Calculated properties

According to r²SCAN+rVV10 with independent particles and HSE06's gap, where absorption reaches 1 per μm, trigonal In₄Sb₂S₉ in P3̄c1 (remark: by direct transitions alone, 0.10 eV above the indirect gap) has a threshold energy hν for an absorption coefficient of 1 per micron of 1.58 eV. At the r²SCAN+rVV10 level, monoclinic Ir₅Y₆ in C2/m shows a D_calc of 10.06 g/cm^3, a decomposition energy ΔEd (compound minus competing phases) of 97 meV/atom, a cohesive energy of the solid of 6.56 eV atom⁻¹ and a total density of states (TDOS) at EF of 0.449 per eV per atom.